Calculated properties

Li18Sn5Si3 (P3m1, no. 156) was studied in PET-OMat-S (machine-learned potential), where its bulk modulus equals 32 GPa.